First-principles data

## chalcopyrite zinc tin arsenide (110), 8.3 Å film
r2SCAN results
specific surface energy: 0.66 J/m²

## B$_2$NAs (P1, triclinic)
r2SCAN results
electronic density of states near the Fermi level (within about 0.4 eV): 0.151 states/eV per atom

## Mg$_3$ZnS$_4$ (P$\bar{4}$3m, cubic)
PBE results
formation energy from the elements: -1.26 eV atom⁻¹

## MgZnSiO4 (Imma)
HSE06+D3(BJ) results
calculated width of the largest electronic gap close to E$_F$: 4.720 eV
calculated energy separation between the highest filled and lowest empty states: 4.720 eV

## MgZnGeS$_4$ (Imma, orthorhombic)
LDA results
remark: doubtful: it includes the strain energy of another functional's geometry
formation energy from the elements: -0.73 eV atom⁻¹

## Li2O (Fm-3m), (111) surface, 21.4 Å film
PBE+D3 results
IP: 4.13 eV

## BeCdHgSe$_3$ (11$\bar{2}$0) (P3m1, trigonal), 8.1 Å film
r2SCAN results
E$_{vac}$ − E$_{CBM}$: 4.24 eV

## MgCdTe2 (P3m1), (11-20) surface, 6.8 Å film
PBE results
E$_{vac}$ − E$_{CBM}$: 3.05 eV